Simulation summary

When an O atom (bonded to 3 In; 3.81 Å from the defect) at interstitial H (charge +1; as a hydroxyl; nearest metals In at 2.5 Å, In at 2.6 Å, In at 2.7 Å, In at 2.8 Å and In at 2.9 Å) in non-crystalline In$_{2}$O$_{3}$ is calculated with HSE06 on r2SCAN geometries (remark: such values missed their lab check; a learned potential made the glass), the oxygen-17 quadrupolar coupling C_Q is 4.49 MHz.
We ran PBE0-D3(BJ)/SMD//B3LYP-D4 on Si-O bond breaking by F⁻(aq) in SiO$_{2}$ modeled as a SiF$_{3}$-OSiH$_{3}$ cluster (extra explicit waters: 6, etchant: 1 M, mechanism: associative) (remark: this method missed its lab check) and found that its relative free energy ΔG of the adduct IM1 at 25 °C (separated reactants taken as zero) is -29.4 kJ/mol, its ΔG‡(TS2) with respect to the separated reactants for Si–O bond formation at 25 °C is -6.9 kJ/mol, its Gibbs energy ΔG of the 2nd intermediate (addition complex) relative to the infinitely separated reactants at 25 °C is -29.8 kJ/mol, its Gibbs free energy of the third intermediate (adduct) relative to the separated reactants at 25 °C is -12.2 kJ/mol, its ΔG$_{IM4}$ relative to the sum of the isolated reactants (adduct, T = 25 °C) is -12.1 kJ/mol and its Gibbs free energy of the fifth transition state (Si–O bond cleavage) relative to the separated reactants at 25 °C is -0.7 kJ/mol.
We ran r2SCAN+rVV10 on a surface O atom (bonded to Hf, and to Hf of the adsorbate; level with the adsorbate-free surface's top heavy atom) beside the adsorbed product of the step O-H* + O-Hf(OtBu)3* → (O)2Hf(OtBu)2* + tBuOH (earlier: Hf(OtBu)4 binds at O-H and loses OtBu as tBuOH) on hydroxylated ($\bar{1}$11) surface of monoclinic HfO$_{2}$ with 2.3 terminal and 2.3 bridging OH groups per nm² (0.76 nm⁻² coverage) (remark: the product may have lower forms) and found that its r(O-Hf) is 2.00 Å and its O–Hf bond length to the adsorbate is 1.92 Å.
We ran B3LYP-D4/C-PCM on Si-O bond breaking by F⁻(aq) in SiO$_{2}$ modeled as a Si(OSiH$_{3}$)F$_{2}$-OSiH$_{3}$ cluster (extra explicit waters: 4, etchant: 1 M, mechanism: associative) (remark: this method missed its lab check) and found that its ΔG at 25 °C from the lower to the upper of the two points defining the ωB97M-V barrier is 45.1 kJ/mol.
When a shorted capacitor of wurtzite Al0.86B0.14N (0001) between W(111) electrodes (8 cation planes thick, ordered alloy with zigzag chains of the rarer cation, bcc W strained to fit the film, abrupt single-domain model) is calculated with r2SCAN+rVV10 (remark: not checked against measurements), the lower principal value of the electrode's lattice-mismatch strain when fitted to the film (positive if stretched) is 3.7 % and the electrode ε$_{1}$ (higher principal value, matched to film, tensile +) is 4.0 %.
When the band of the antisymmetric deformation of CH3 bonded to N (mixed with the umbrella of CH3 bonded to N; the lower in wavenumber of 2 such; 4 modes per cell) at the reacting site after the step Ta(NMe2)5 → Ta(NMe2)4* + NMe2* on clean Ru(0001) (1.0 nm² supercell) is calculated with PBEsol (remark: such values missed their lab check in r2SCAN+rVV10; another conformer than in r2SCAN+rVV10; the product may have lower forms), the intensity-weighted average harmonic wavenumber is 1300 1/cm.
When RuCp2 adsorbed on α-cristobalite SiO2(101) with 4.9 Cl per nm² (adsorbed without dissociation, 0.61/nm²) is calculated with rev-vdW-DF2//r2SCAN+rVV10 (remark: not checked against measurements), the electronic adsorption energy ΔE$_{ads}$, exothermic negative is -0.40 eV.
When an O atom (bonded to C; O-C 1.14 Å; one of 3 alike) of intact adsorbed Mo(CO)6 on clean Pd(111) (0.95 nm⁻² coverage) is calculated with r2SCAN ΔSCF on r2SCAN+rVV10 geometries (remark: not checked against measurements; at best metastable, as a reacted form is lower; a charge-transfer final state, so the main line may lie higher), the O 1s XPS chemical shift (work function of the adsorbate-free surface added) from O bound to C in gas-phase molybdenum hexacarbonyl is -2.12 eV and the final-state (screening) part of the O 1s shift (relative to O bonded to C in gaseous hexacarbonylmolybdenum, after adding the adsorbate-free surface's work function) is -2.17 eV.
We ran r2SCAN on interstitial F in amorphous Ga-Zn oxide (Ga:Zn = 1:2) (mean over sites) (remark: a learned potential made the glass; not checked against measurements; a lower hop is often missed; one hop doesn't show how mobile it is) and found that its minimum single-hop activation energy for F migration, q = -1 is 0.86 eV.
We ran r2SCAN on the 10 O atoms (those within 4 Å of the defect) at an O vacancy (charge 0; the missing O was bonded to 1 Ga and 2 Zn; nearest metals Zn at 1.6 Å, Zn at 1.6 Å, Ga at 2.4 Å, Zn at 2.7 Å and Zn at 2.8 Å) in a-GaZnO (Ga:Zn = 1:5) (remark: not checked against measurements; a learned potential made the glass) and found that its initial-state ⟨E$_{B}$(defect) − E$_{B}$(no defect)⟩ for the O 1s level of the same atoms is 0.02 eV.
When the vapor-phase conversion of HfHF$_{3}$ and SiH$_{4}$ into HfH$_{2}$F$_{2}$ and SiH$_{3}$F by exchange of ligands is calculated with transition-state theory with Eckart tunneling on CCSD(T)//ωB97X-D3(BJ) (remark: not checked against measurements; its basis overbinds saddles with such heavy atoms, so the barrier is probably too low), the log10(k$_{∞}$/cm³ molecule⁻¹ s⁻¹) at 100 °C is -27.5, the log10(k$_{∞}$/cm³ molecule⁻¹ s⁻¹) at 200 °C is -24.5, the log10(k$_{∞}$/cm³ molecule⁻¹ s⁻¹) at 300 °C is -22.5 and the log10(k$_{∞}$/cm³ molecule⁻¹ s⁻¹) at 400 °C is -21.1.
We ran rev-vdW-DF2 on the band of the antisymmetric N-H stretch of weakly hydrogen-bonded NH2 bonded to Si (one mode per cell) at the reacting site after the step N-H* + SiMe3(NMe2) → N-SiMe3* + HNMe2 on a-Si$_{3}$N$_{4}$ with 4.3 NH$_{2}$ sites/nm² and 4.3 NH sites/nm² (1.2 nm² supercell) (remark: one small patch, and a learned potential made the glass; the product may have lower forms) and found that its average bond length for the stretching mode is 1.026 Å.
When ring opening of adsorbed cyclo[CCHCHCHCHCH] to CHCHCHCHCHC* on Co(0001) is calculated with optB88-vdW//rev-vdW-DF2 (remark: not checked against measurements), the reaction energy with each species adsorbed separately is 0.00 eV.
We ran PBEsol ΔSCF on r2SCAN geometries on interstitial tellurium ($\mathrm{Te_{i}}$) in cadmium(II) telluride (charge 0, atom: Te with 1 Te at 2.75 Å and 2 Cd at 2.77 to 2.87 Å, part of the defect) (remark: such values missed their lab check, which had only other elements) and found that its Te 3d core-level binding energy shift from the defect-free crystal is -0.26 eV.
We ran r2SCAN+rVV10 on the etch step Br2(g) → Br (on 1 C and 1 Si) + Br (on 1 Si) (Br2 breaking its Br-Br bond) on bare 4H-SiC(11-20) (1.07 nm² cell) and found that its zero-point correction to the activation barrier from the adsorbed state is 0.00 eV, its ZPE(TS) − ZPE(separated reactants) is 0.00 eV, its ZPE correction to the adsorption energy before reaction is 0 eV and its ZPVE correction to ΔE$_{rxn}$ (product relative to separated reactants) is 0.02 eV.
When gaseous In(PH3) (name: (phosphine)indium) is calculated with binary-encounter-Bethe (BEB) theory on G0W0 levels//ωB97X-D3(BJ) (remark: not checked against measurements), the σ$_{ion}$ (total, electron impact, 50 eV) is 11.1 Å², the σ$_{ion}$ (total, electron impact, 70 eV) is 10.9 Å², the σ$_{ion}$ (total, electron impact, 100 eV) is 10.1 Å², the σ$_{ion}$ (total, electron impact, 200 eV) is 7.62 Å², the σ$_{ion}$ (total, electron impact, 500 eV) is 4.43 Å² and the σ$_{ion}$ (total, electron impact, 1000 eV) is 2.69 Å².
We ran RPBE on a Si dangling bond (backed by three Si, a centre of the Pb family) near the interface of SiO$_{2}$ layer on Si$_{0.75}$Ge$_{0.25}$(110) strained to match silicon in-plane (0.9 Å into the Si0.75Ge0.25 from interface 1, total charge 0, reaction: Si-H + H2O → Si-OH + H2) (remark: one path at one site in one model; not checked against measurements) and found that its forward energy barrier is 1.49 eV, its back-reaction barrier, E$_{b}$,rev is 1.83 eV and its energy difference between final and initial states, E$_{f}$ − E$_{i}$ is -0.35 eV.
When an aluminum dopant on a germanium site ($\mathrm{Al_{Ge}}$) in rutile germanium oxide (P4$_{2}$/mnm) is calculated with DD-RSH-CAM, the distance of the Al atom from the lattice site, charge +1 is 0.20 Å.
When oxygen vacancy (V_O) close to the interface between amorphous HfO$_{2}$ and amorphous Al$_{2}$O$_{3}$ (at a depth of 1.9 Å in amorphous HfO$_{2}$ from interface 1, 3-fold coordinated by Hf) is calculated with HSE06 (remark: one site in one model; a metastable level; this method missed its lab check), the E − E$_{V}$ of amorphous HfO$_{2}$ for the vertical +1 → 0 transition is 5.03 eV, the relaxation energy after the vertical transition from charge +1 to 0 is 1.09 eV, the E − E$_{V}$ of amorphous HfO$_{2}$ for the vertical 0 → +1 transition is 2.76 eV, the relaxation energy after the vertical transition from charge 0 to +1 is 1.18 eV and the mass-weighted structural difference between the equilibrium geometries in charge states +1 and 0 is 5.0 amu^½ Å.
When one boron atom on suspended monolayer 1H-WS$_{2}$ with a single top-side sulfur vacancy (final site for approach from below) is calculated with HSE06-D3(BJ) on r2SCAN+rVV10 geometries (remark: bonds of the sheet break open), the total magnetization is 1 μ_B and the theoretical Γ-point band gap (80-atom sheet supercell) is 1.19 eV.
When an O atom (bonded to 2 Si at 1.61 to 1.63 Å with an angle of 149°; 2.2 Å from the defect's centre; at the Si0.75Ge0.25/SiO2 interface at the channel's lower face) at a Si dangling bond (backed by two Ge and one O) with added Br (charge 0; 0.6 Å into the amorphous SiO2 from the Si0.75Ge0.25/SiO2 interface at the channel's lower face) in a stack of HfO$_{2}$/SiO$_{2}$ dielectric stack on the (001) surface of Si$_{0.75}$Ge$_{0.25}$ constrained in plane to the Si lattice constant is calculated with HSE06 ΔSCF (remark: atoms' shifts narrowly missed their lab check; one small model of the interface; the alloy is an ordered stand-in), the O 1s core-level shift (CLS) referenced to the mean binding energy within the a-SiO$_{2}$ on the channel's upper side in the absence of the defect is -1.13 eV.
When the reaction Ru(Me-amd)2(CO)2* → Ru(Me-amd)(CO)2* + Me-amd* on Al/Ru-terminated RuAl(110) (Me-amd: N,N'-dimethylacetamidinate) is calculated with harmonic transition-state theory on optB88-vdW//rev-vdW-DF2 (remark: the same calculation in rev-vdW-DF2 missed its lab check on barriers), the log₁₀ of the forward rate constant k$_{f}$ (s⁻¹) at 200 °C is 8.2, the log₁₀ of the forward rate constant k$_{f}$ (s⁻¹) at 300 °C is 9.1, the log₁₀ of the forward rate constant k$_{f}$ (s⁻¹) at 400 °C is 9.8, the common logarithm of the rate constant of the back reaction in s⁻¹ per site, at 300 °C and unit coverages is 0.3 and the log10 of the reactive uptake coefficient per gas-surface collision at T = 300 °C is 0.0.
We ran RPBE on VC (Fm-3m) (in tension along [100], other stresses relaxed) (remark: past the first instability in r2SCAN) and found that its σ$_{true}$ at 5% tensile strain is 21.0 GPa, its σ$_{true}$ at 7.5% tensile strain is 27.4 GPa, its σ$_{true}$ at 10% tensile strain is 31.6 GPa, its σ$_{true}$ at 12.5% tensile strain is 34.0 GPa, its σ$_{true}$ at 15% tensile strain is 35.1 GPa and its σ$_{true}$ at 17.5% tensile strain is 35.2 GPa.
We ran ωB97M-V/SMD//B3LYP-D4 on the intermediate in the aqueous cleavage of the Si-O bond of Si(CH3)2(OH)-OH (a cluster model of a low-k organosilicate) by acid hydrolysis with H3O⁺ (3 further explicit waters, etchant at 1 mol/L, associative path; at this point: adduct) and found that its Wiberg bond order (WBO) of the silicon–oxygen bond to the leaving group is 0.40, its IAO net charge q(Si) of the central atom is 1.66 e and its leaving-oxygen IAO charge is -0.69 e.